First-principles data

[PET-OMat-S (machine-learned potential)] HgSnSTe (P4/mmm), at 4 GPa: V/N = 26 Å3/atom